Calculated properties

Task: estimate the ωB97M-V/SMD//B3LYP-D4 result for Si-Ge bond oxidation in SiGe (modeled as a SiH2(OH)-Ge(GeH3)3 cluster) by peracetic acid (PAA) in aqueous solution (3 further explicit waters, etchant at 1 mol/L, multistep oxidation) (remark: this method missed its lab check; the change with temperature is unreliable; ωB97M-V's barriers for Ge and SiGe are far above those from measured etch rates).
Answer: effective activation Gibbs energy at 80 °C (maximum rise above the lowest preceding minimum, reactants included) 84.7 kJ/mol and log10 of the reaction rate per bond in 1/s from the Eyring equation at 80 °C with 1 M etchant 0.3

Task: estimate the ωB97M-V/SMD//B3LYP-D4 result for the aqueous-phase reaction of F⁻ with Si(OH)3-SiH3 (Si cluster model) that breaks the Si-Si bond (no further explicit waters, etchant at 1 mol/L, associative path) (remark: this method missed its lab check; the change with temperature is unreliable; with so few waters the separated reactants lie too high, so the etchant seems too reactive).
Answer: effective activation Gibbs energy at 80 °C (maximum rise above the lowest preceding minimum, reactants included) 18.5 kJ/mol and log10 of the reaction rate per bond in 1/s from the Eyring equation at 80 °C with 1 M etchant 10.1

Task: estimate the ωB97M-V/SMD//B3LYP-D4 result for the scission of the Si-N bond of Si(NH2)2(OH)-NHSiH3 (a Si3N4 model cluster) by HF2⁻ in aqueous solution (3 further explicit waters, etchant at 1 mol/L, associative path) (remark: this method missed its lab check; the change with temperature is unreliable; probably overstates the barrier, as another protonated group would leave first; ωB97M-V's Si-N barriers are far below those from measured etch rates).
Answer: effective activation Gibbs energy at 80 °C (maximum rise above the lowest preceding minimum, reactants included) 83.1 kJ/mol and log10 of the reaction rate per bond in 1/s from the Eyring equation at 80 °C with 1 M etchant 0.6

Q: What does ωB97M-V/SMD//B3LYP-D4 give for acid hydrolysis of the Ta–O bond in the Ta2O5 cluster model TaO(OH)2-OTaO(OH)2 by aqueous H3O⁺ (3 further explicit waters, etchant at 1 mol/L, hydrolysis) (remark: this method missed its lab check; the change with temperature is unreliable; the metal has fewer neighbors than in many solids, so may react far more easily than its film; the metal may hold too few waters; ωB97M-V's barriers on metals are below measured ones; forms with a further bridge, which can be much lower, were left out)?
A: The effective activation Gibbs energy at 80 °C (maximum rise above the lowest preceding minimum, reactants included) is 78.8 kJ/mol, the log10 of the reaction rate per bond in 1/s from the Eyring equation at 80 °C with 1 M etchant is 1.2, the effective activation Gibbs energy at 160 °C (maximum rise above the lowest preceding minimum, reactants included) is 80.4 kJ/mol and the log10 of the reaction rate per bond in 1/s from the Eyring equation at 160 °C with 1 M etchant is 3.3.

Q: What does ωB97M-V/SMD//B3LYP-D4 give for the aqueous oxidation of the Si-B bond of Si(OH)3-BH3⁻ (a cluster model of boron-doped silicon) by H2O2 (3 further explicit waters, etchant at 1 mol/L, one-step oxidation) (remark: this method missed its lab check; the change with temperature is unreliable; B3LYP-D4 and ωB97M-V disagree, so the saddle may be misplaced; probably too high, as this functional overestimates saddles with a long O-O bond)?
A: The effective activation Gibbs energy at 80 °C (maximum rise above the lowest preceding minimum, reactants included) is 154.0 kJ/mol and the log10 of the reaction rate per bond in 1/s from the Eyring equation at 80 °C with 1 M etchant is -9.9.

Task: estimate the ωB97M-V/SMD//B3LYP-D4 result for the aqueous cleavage of the B-O bond of B(OH)2-OB(OH)2 (a cluster model of B2O3) by water (helped by H3PO4) (3 further explicit waters, etchant at 1 mol/L, associative path) (remark: this method missed its lab check; the change with temperature is unreliable).
Answer: effective activation Gibbs energy at 80 °C (maximum rise above the lowest preceding minimum, reactants included) 55.2 kJ/mol, log10 of the reaction rate per bond in 1/s from the Eyring equation at 80 °C with 1 M etchant 4.7, effective activation Gibbs energy at 160 °C (maximum rise above the lowest preceding minimum, reactants included) 71.3 kJ/mol and log10 of the reaction rate per bond in 1/s from the Eyring equation at 160 °C with 1 M etchant 4.4

Task: estimate the ωB97M-V/SMD//B3LYP-D4 result for the Zr-N bond-breaking reaction in wet etching of an oxidized zirconium nitride surface (modeled as the cluster Zr(OH)3-NH2) by aqueous HCl (3 further explicit waters, etchant at 1 mol/L, its parts already together, a path on which the metal first binds the new group) (remark: this method missed its lab check; the change with temperature is unreliable; the metal has fewer neighbors than in many solids, so may react far more easily than its film; the metal may hold too few waters; ωB97M-V's barriers on metals are below measured ones).
Answer: effective activation Gibbs energy at 80 °C (maximum rise above the lowest preceding minimum, reactants included) 59.3 kJ/mol and log10 of the Eyring rate constant per bond (s⁻¹) at 80 °C and 1 M preassociated etchant 4.1

Task: estimate the ωB97M-V/SMD//B3LYP-D4 result for the aqueous oxidation of the Ge-H bond of GeH(SiH3)2-H (a cluster model of SiGe) by peracetic acid (3 further explicit waters, etchant at 1 mol/L, one-step oxidation) (remark: this method missed its lab check; the change with temperature is unreliable; B3LYP-D4 and ωB97M-V disagree, so the saddle may be misplaced; probably too high, as this functional overestimates saddles with a long O-O bond; ωB97M-V's barriers for Ge and SiGe are far above those from measured etch rates).
Answer: effective activation Gibbs energy at 80 °C (maximum rise above the lowest preceding minimum, reactants included) 140.9 kJ/mol and log10 of the reaction rate per bond in 1/s from the Eyring equation at 80 °C with 1 M etchant -8.0

Task: estimate the ωB97M-V/SMD//B3LYP-D4 result for the aqueous cleavage of the Al-O bond of AlF2(H2O)-OAl(OH)2(H2O) (a cluster model of Al2O3) by HF2⁻ (3 further explicit waters, etchant at 1 mol/L, a path on which the metal first binds the new group) (remark: this method missed its lab check; the change with temperature is unreliable; the metal has fewer neighbors than in many solids, so may react far more easily than its film; the metal may hold too few waters; ωB97M-V's barriers on metals are below measured ones; forms with a further bridge, which can be much lower, were left out).
Answer: effective activation Gibbs energy at 80 °C (maximum rise above the lowest preceding minimum, reactants included) 29.9 kJ/mol and log10 of the reaction rate per bond in 1/s from the Eyring equation at 80 °C with 1 M etchant 8.4

Q: What does ωB97M-V/SMD//B3LYP-D4 give for H2O2 oxidation of the Ge–Ge linkage of Ge(GeH3)2F-GeH3 (a molecular model of germanium) in water (3 further explicit waters, etchant at 1 mol/L, multistep oxidation) (remark: this method missed its lab check; the change with temperature is unreliable; ωB97M-V's barriers for Ge and SiGe are far above those from measured etch rates)?
A: The effective activation Gibbs energy at 80 °C (maximum rise above the lowest preceding minimum, reactants included) is 144.0 kJ/mol and the log10 of the reaction rate per bond in 1/s from the Eyring equation at 80 °C with 1 M etchant is -8.4.

Q: What does ωB97M-V/SMD//B3LYP-D4 give for the aqueous cleavage of the Si-H bond of SiH3-H by water (3 further explicit waters, in pure water, direct path with no adduct) (remark: this method missed its lab check; the change with temperature is unreliable)?
A: The effective activation Gibbs energy at 80 °C (maximum rise above the lowest preceding minimum, reactants included) is 138.3 kJ/mol, the log10 of the Eyring rate constant per bond (s⁻¹) in pure water at 80 °C is -7.6, the effective activation Gibbs energy at 160 °C (maximum rise above the lowest preceding minimum, reactants included) is 150.3 kJ/mol and the log10 of the Eyring rate constant per bond (s⁻¹) in pure water at 160 °C is -5.2.

Task: estimate the ωB97M-V/SMD//B3LYP-D4 result for H3PO4-promoted Si–N hydrolysis of the silicon nitride model cluster Si(NHSiH3)(NH2)2-NH2 in water (3 further explicit waters, etchant at 1 mol/L, associative path) (remark: this method missed its lab check; the change with temperature is unreliable; ωB97M-V's Si-N barriers are far below those from measured etch rates).
Answer: effective activation Gibbs energy at 80 °C (maximum rise above the lowest preceding minimum, reactants included) 26.4 kJ/mol, log10 of the reaction rate per bond in 1/s from the Eyring equation at 80 °C with 1 M etchant 9.0, effective activation Gibbs energy at 160 °C (maximum rise above the lowest preceding minimum, reactants included) 38.0 kJ/mol and log10 of the reaction rate per bond in 1/s from the Eyring equation at 160 °C with 1 M etchant 8.4